Computed values

| Compound | Theory | Result |
|---|---|---|
| the reaction CNC(CH3)NC* → CNC(CH2)NC* + H* on Ru(0001) | rev-vdW-DF2 | breaking C-H bond distance at the TS 1.53 Å; ν‡ (magnitude of the imaginary frequency, fixed slab) 969 cm-1; net charge on the adsorbate at the saddle point (Bader partitioning) -1.27 e; ZPE correction to Ea,fwd -0.14 eV |
| reaction Mo(N(CH3)2)* + O* → Mo(CH3NCH2)* + OH* on Mo(111) | rev-vdW-DF2 | breaking C-H bond distance at the TS 1.49 Å; H–O distance in the transition state, forming bond 1.28 Å; ν‡ (magnitude of the imaginary frequency, fixed slab) 1464 cm-1; net charge on the adsorbate at the saddle point (Bader partitioning) -1.22 e; ZPE correction to Ea,fwd -0.16 eV |